Computed values

Within hybrid DFT (HSE06), the (001) surface plane of TeSO5 (space group P-1) (top layer O (out of SO), then O, O, S (out of SO) and O, from the bulk band edges) is found to have a VBM depth below vacuum of 9.67 eV.
Within hybrid DFT (HSE06), the (100) surface of FeSO4 (space group Pnma) (ending in O over S and 3 O, from the bulk band edges) is found to have a VBM depth below vacuum of 8.75 eV.
The (010) surface of Si2NCl5 (space group P21/c) (ending in Cl over Cl and Cl, from the bulk band edges) was studied in hybrid DFT (HSE06), where its VBM depth below vacuum equals 8.36 eV.
The (001) surface plane of SmMoO4F (space group P2_1/c) (top layer O, then F (out of OF), O (out of OF) and Mo, from the bulk band edges) was studied in hybrid DFT (HSE06) (remark: 4f levels left out), where its VBM depth below vacuum equals 9.70 eV.
Within DFT (r2SCAN), the (100) surface plane of Sr2ZnHfS5 (space group Cmc2_1) (top layer a half-occupied layer of Sr2ZnHfS5, then Sr2ZnHfS5, from the bulk band edges) is found to have a VBM depth below vacuum of 5.17 eV.
The (001) surface of SrAu2F12 (space group P-4m2) (ending in F over AuF4, from the bulk band edges) was studied in r²SCAN+rVV10, where its VBM depth below vacuum equals 10.15 eV.
The (021) surface of post-perovskite MgGeO3 (space group Cmcm) (ending in half a plane of Ge over O, from the bulk band edges) was studied in DFT (r2SCAN), where its VBM depth below vacuum equals 7.41 eV.
The (010) surface of SrCu4S3 (space group Cmcm) (ending in Sr over 2 S, from the bulk band edges) was studied in DFT (r2SCAN), where its VBM depth below vacuum equals 3.27 eV.
The (010) surface plane of Gd2IrO6 (space group P2_12_12_1) (top layer Gd, then O, from the bulk band edges) was studied in hybrid DFT (HSE06), where its VBM depth below vacuum equals 5.23 eV.
The (10-11) surface plane of Sc2O3 (space group R-3c) (top layer O, then Sc, from the bulk band edges) was studied in DFT (r2SCAN), where its VBM depth below vacuum equals 6.66 eV.
The (01-12) surface plane of TbFe3(BO3)4 (space group R32) (top layer O, then FeBO (out of TbFeB2O2), O and O, from the bulk band edges) was studied in hybrid DFT (HSE06) (remark: 4f levels left out), where its VBM depth below vacuum equals 7.88 eV.
Within hybrid DFT (HSE06), the (001) surface of Ti2Ni2GaSb (space group I-42d) (ending in Ti over GaSb, from the bulk band edges) is found to have a VBM depth below vacuum of 4.65 eV.
Within r²SCAN+rVV10, the (101) surface plane of SrAu2SnS4 (space group I222) (top layer a half-occupied layer of Au, then S, from the bulk band edges) is found to have a VBM depth below vacuum of 5.76 eV.
The (10-11) surface plane of Sr2Zn2Sb2O (space group P6_3/mmc) (top layer a half-occupied layer of SrZn2, then O, from the bulk band edges) was studied in DFT (r2SCAN), where its VBM depth below vacuum equals 3.10 eV.
Within DFT (r2SCAN), the (100) surface plane of Ag3PO4 (space group P-43n) (top layer a half-occupied layer of Ag, then 2 O, from the bulk band edges) is found to have a VBM depth below vacuum of 5.91 eV.
Within DFT (r2SCAN), the (112) surface plane of Ag3In(PO4)2 (space group C2/m) (top layer O, then O, O and O, from the bulk band edges) is found to have a VBM depth below vacuum of 6.06 eV.